DFT results

A vacancy of P in zinc-blende InP (F-43m) (charge +2, spin 1/2, about C3v symmetry, nucleus: P with 4 In at 2.51 to 2.59 Å, 5.05 Å from the atom with the most spin, mean of 3 alike) was studied in r²SCAN on HSE06 geometries (remark: this charge is never the stable one; the isotropic part lacks core polarization), where its A<sub>iso</sub>(³¹P) equals 6.57 MHz and its ³¹P anisotropic hyperfine coupling constant b (A∥ = a + 2b) equals 5.99 MHz.

A substitutional phosphorus impurity at the silicon site complexed with a carbon interstitial in 4H-silicon carbide (P6<sub>3</sub>mc) (4H polytype, charge 0, spin 1/2, on the hexagonal site of Si, about Cs symmetry, nucleus: P with 4 C at 1.67 to 1.82 Å, part of the defect, 1.67 Å from the atom with the most spin) was studied in PBEsol on HSE06 geometries (remark: the isotropic part lacks core polarization; in a test radical the isotropic part was over 25% off the all-electron value), where its A<sub>iso</sub>(³¹P) equals -38.4 MHz and its ³¹P anisotropic hyperfine coupling constant b (A∥ = a + 2b) equals -3.55 MHz.

A missing gallium atom complexed with a missing phosphorus atom in cubic gallium phosphide (charge -3, spin 1/2, about Cs symmetry, nucleus: P with 4 Ga at 2.35 to 2.41 Å, 2.41 Å from the atom with the most spin) was studied in PBEsol on HSE06 geometries (remark: the isotropic part lacks core polarization; in a test radical the isotropic part was over 25% off the all-electron value), where its A<sub>iso</sub>(³¹P) equals 141 MHz and its ³¹P anisotropic hyperfine coupling constant b (A∥ = a + 2b) equals 13.2 MHz.

A substitutional carbon impurity at the oxygen site complexed with a substitutional phosphorus impurity at the silicon site in alpha-quartz silica (charge +1, spin 1, about C1 symmetry, nucleus: P with 3 O at 1.53 Å and 1 C at 1.71 Å, part of the defect, 1.71 Å from the atom with the most spin) was studied in DD-PBE0 on HSE06 geometries (remark: the isotropic part lacks core polarization), where its A<sub>iso</sub>(³¹P) equals -80.8 MHz and its ³¹P anisotropic hyperfine coupling constant b (A∥ = a + 2b) equals -5.54 MHz.

Within hybrid DFT (HSE06), a substitutional boron impurity at the silicon site complexed with a substitutional phosphorus impurity at the silicon site in β-silicon nitride (P6<sub>3</sub>/m) (charge -1, spin 1/2, about C1 symmetry, nucleus: P with 4 N at 1.67 to 1.79 Å, part of the defect and with the most spin) (remark: this charge is never the stable one; the isotropic part lacks core polarization) is found to have an A<sub>iso</sub>(³¹P) of 778 MHz and a ³¹P anisotropic hyperfine coupling constant b (A∥ = a + 2b) of 112 MHz.

A substitutional phosphorus impurity at the aluminum site in wurtzite aluminum nitride (charge +1, spin 1/2, about Cs symmetry, nucleus: P with 4 N at 1.75 to 1.84 Å, part of the defect and with the most spin) was studied in r²SCAN on HSE06 geometries (remark: this charge is never the stable one; the isotropic part lacks core polarization), where its A<sub>iso</sub>(³¹P) equals 1087 MHz and its ³¹P anisotropic hyperfine coupling constant b (A∥ = a + 2b) equals 114 MHz.